Computed values

- cubic perovskite lead(II) titanate: DFT (PBE) (remark: doubtful) mean electron effective mass 0.68 electron masses
- monoclinic AlInN₂ (Cm, #8), ε_biax = -0.75% in the (001) plane: vdW-DF2 mean electron effective mass 0.19 electron masses
- hexagonal HgZnS₂ (P6₃mc, #186), uniaxially strained by +1.5% along [1-100]: r2SCAN meta-GGA mean electron effective mass 0.10 electron masses
- Y2InGaO6 (P-6m2), +2% uniaxial strain along [11-20]: DFT (PBEsol) mean electron effective mass 0.37 electron masses
- wurtzite cadmium(II) telluride (P6₃mc, #186), ε_biax = +1% in the (0001) plane: r2SCAN+rVV10 mean electron effective mass 0.08 electron masses [experiment: unstrained CdTe (cubic, F-43m): electron mass 0.096 m_e]
- hexagonal BN (boron nitride) (P-6m2, #187), biaxially strained by +4.5% in the (0001) plane, cell otherwise fixed: rev-vdW-DF2 (remark: doubtful) mean electron effective mass 1.01 electron masses
- spinel sodium wolframate, uniaxially strained by -1.5% along [111]: DFT-LDA mean electron effective mass 0.52 electron masses
- rhombohedral Ge₇Si₃ (R3m, #160), ε_biax = -0.8% in the (10-10) plane: DFT (PBE) (remark: doubtful) mean electron effective mass 0.12 electron masses
- hexagonal SbI₃ (antimony(III) iodide) (P6₃, #173): r2SCAN+D3(BJ) mean electron effective mass 0.49 electron masses
- rhombohedral TiCoCl₆ (R3, #146): r2SCAN+rVV10 mean electron effective mass 2.87 electron masses
- tetragonal perovskite strontium hafnium oxide, biaxially strained by -2.4% in the (001) plane, cell otherwise fixed: DFT (PBE) mean electron effective mass 0.66 electron masses
- tetragonal B₁₂PbSi (P4/mmm, #123): DFT-LDA (remark: doubtful) mean electron effective mass 0.30 electron masses